## a rearranged form of amorphous Ta2O5 with OH, after replacing 0.8 OH per nm² by Br, 1.27 nm² cell
r²SCAN+rVV10 results
remark: from a provisional projection; one patch of a glass that a learned potential made; the starting surface has a lower form
mean Br-Ta ICOHP for added bromine bonded to 1 Ta: -3.57 eV
mean Br-Ta bond order (ICOBI) for added Br bonded to 1 Ta: 0.63